clean (10-10) surface of AlN, surface Al atom (bonded to 3 N, and to C of the adsorbate; 0.1 Å below the adsorbate-free surface's top heavy atom) beside intact adsorbed MgCp2, adsorbate coverage of 1.08 per nm²
functional: r²SCAN ΔSCF on r²SCAN+rVV10 geometries
remark: its lab check passed, but had no case like this; partly dissociated, with a bond stretched by over 18%
core-level Al 2p3/2 binding-energy shift (relative to the substrate's own line): 0.82 eV
initial-state part of the Al 2p3/2 shift (relative to the substrate's own line): 0.85 eV
final-state (screening) part of the Al 2p3/2 shift (relative to the substrate's own line): -0.03 eV

amorphous Al2O3 bearing 7.2 OH groups per square nanometer, surface Al atom (bonded to 4 O, and to Cl of the adsorbate; 1.5 Å below the adsorbate-free surface's top heavy atom) beside reacted SiHCl3 (split into Cl2H2OSi (with OH from the slab, with no bond to the surface) and Cl (on Al)), adsorbate coverage of 0.90 per nm²
functional: HSE06 ΔSCF on r²SCAN+rVV10 geometries
remark: its lab check passed, but had no case like this; one small patch, and a learned potential made the glass; the surface is metastable, as it has a lower form; other products may be lower
core-level Al 2p3/2 binding-energy shift (relative to the substrate's own line): 0.10 eV